## CH6BeCl3P (space group Pc, no. 7)
r²SCAN+rVV10 results
energy separation ΔE to the next valence band: 0.00 eV